Calculations on an O atom (bonded to 2 In, 1 Ga and 1 Zn; 3.70 Å from the defect) at interstitial H (charge -1; as H on metal; nearest metals Zn at 1.7 Å, Zn at 1.8 Å, In at 2.2 Å, Zn at 2.5 Å and In at 3.2 Å) in amorphous InGaZnO4 with DFT (r2SCAN) (remark: not checked against measurements; a learned potential made the glass; usually not the lowest form at this charge; without the cell's charged background, about 0.2 eV higher per unit of positive charge; with the core hole its sign may differ) yield an initial-state O 1s core-level shift (CLS) from the mean O binding energy in the defect-free film of -0.03 eV and a ΔE_B(O 1s, initial state) with respect to the same site in the defect-free cell of -0.23 eV.